{"formula": "As in Si(001) in the presence of Sb (Δμ = −0.1 eV)", "xc": "VASP (PBE)", "surface energy γ [J/m^2]": 0.394, "Δμ at which the surface clears [eV]": -0.906, "averaged surface stress [N/m]": -0.141, "distance from a phase boundary [eV]": 0.80, "segregation energy ΔE_seg [eV]": -0.804}